Compound & Symmetry & System & Theory & Remark & Result \\
\hline
KLi2AsBr6 & R-3 & (10-10) surface, 7.7 Å film & HSE & - & VBM depth below vacuum 7.04 eV \\
Nb2CN & Cmc21 & - & r²SCAN & - & D(E) averaged from about 0.4 eV below to about 0.4 eV above E_F 0.509 states/eV per atom \\
Co3Pd2 & P6_3/mmc & - & AM05 & - & D(E) averaged from about 0.4 eV below to about 0.4 eV above E_F 1.007 states/eV per atom; DOS spin polarization near E_F -65.54 %; largest local magnetic moment (spin contribution) 1.865 Bohr magnetons \\
Ba3SrPt3 & R-3 & - & HSE & - & calculated E_g 0.00 eV \\
NbMoCo4(10-10) slab & P-3m1 & 12.1 Å thick film & GGA-PBEsol & - & work function 4.37 eV \\
MgO & Fm-3m & substitutional silver impurity at the magnesium site (Ag_Mg), substituted fraction x = 1/16 & r²SCAN & - & substitution energy E_sub 7.22 eV \\
CoNi3Cu2(110) slab & P4mm & 3.5 Å thick film & DFT-LDA & - & work function 5.03 eV \\
chalcopyrite ZnSiAs2 & - & substitutional indium impurity at the zinc site (In_Zn), substituted fraction x = 1/8 & DFT-LDA & doubtful: it includes the strain energy of another functional's geometry & substitution energy E_sub 1.04 eV \\
Zr3Fe & P4/mmm & - & PBEsol+DMFT & - & largest persistent d-electron local moment in the paramagnet 0.581 Bohr magnetons; instantaneous d-shell moment (maximum over sites) 1.772 Bohr magnetons; m*/m_band 1.372 \\
TiAuCu2 & Fm-3m & - & PET-OMat-S (machine-learned potential) & - & mean atomic volume 14.2 Å3/atom \\
PtPd3(100) slab & I4/mmm & 7.8 Å thick film & r²SCAN+SOC & - & D(E) averaged from about 0.2 eV below to about 0.2 eV above E_F 1.690 states/eV per atom \\
Al2AsSb & P3m1 & - & GGA-PBEsol & without LO-TO splitting & highest Γ-point phonon frequency 361 cm⁻¹ \\